{"formula": "ReO3-type tungstic oxide", "case": "+0.75% (110) biaxial strain", "xc": "rVV10", "remark": "doubtful", "directional harmonic mean hole mass ⟨1/mh*⟩⁻¹ [m_e]": 1.765}
{"formula": "TaNbO5", "sg": "P2/m", "xc": "DFT (r2SCAN)", "directional harmonic mean hole mass ⟨1/mh*⟩⁻¹ [m_e]": 1.729}
{"formula": "WMoSTe3", "sg": "P3m1", "case": "-1.2% (0001) biaxial strain", "xc": "DFT (r2SCAN)", "directional harmonic mean hole mass ⟨1/mh*⟩⁻¹ [m_e]": 1.316}
{"formula": "Mg2PCl", "sg": "R3m", "xc": "DFT-PBE", "remark": "doubtful: the gap is so narrow that the bands may be inverted", "directional harmonic mean hole mass ⟨1/mh*⟩⁻¹ [m_e]": 0.353}
{"formula": "Ti3Pt3Ge2Si", "sg": "C222", "xc": "DFT-PBE", "directional harmonic mean hole mass ⟨1/mh*⟩⁻¹ [m_e]": 0.688, "ΔE vs. I-4m2 order [meV atom⁻¹]": -0.576}
{"formula": "Sc3C2Br", "sg": "P-3m1", "xc": "WC", "remark": "doubtful", "directional harmonic mean hole mass ⟨1/mh*⟩⁻¹ [m_e]": 0.649}
{"formula": "Sc2GaAlN4", "sg": "Imm2", "case": "+1.5% uniaxial strain parallel to [010]", "xc": "DFT-PBEsol", "directional harmonic mean hole mass ⟨1/mh*⟩⁻¹ [m_e]": 0.322, "E(ε) − E(0) [meV atom⁻¹]": 1.970, "axial stress under uniaxial loading (tensile positive) [GPa]": 4.103}
{"formula": "BiSbTe3", "case": "nanosheet", "xc": "DFT-PBEsol", "remark": "doubtful", "directional harmonic mean hole mass ⟨1/mh*⟩⁻¹ [m_e]": 0.252}
{"formula": "SnSiO4", "sg": "C2221", "xc": "DFT-PBE", "directional harmonic mean hole mass ⟨1/mh*⟩⁻¹ [m_e]": 4.059}
{"formula": "MnTi2SnO6", "sg": "R3", "case": "+1% (0001) biaxial strain", "xc": "DFT-PBEsol", "directional harmonic mean hole mass ⟨1/mh*⟩⁻¹ [m_e]": 2.629, "maximum local spin moment [μB]": 4.334, "E(ε) − E(0) [meV atom⁻¹]": 1.972, "mean in-plane stress σ∥ (positive = tensile) [GPa]": 2.927}
{"formula": "TiSiN2O", "sg": "Cc", "xc": "DFT-PBE", "remark": "doubtful", "directional harmonic mean hole mass ⟨1/mh*⟩⁻¹ [m_e]": 2.213}
{"formula": "lead zirconate titanate 50/50", "sg": "P4mm", "xc": "DFT (r2SCAN)", "directional harmonic mean hole mass ⟨1/mh*⟩⁻¹ [m_e]": 0.586}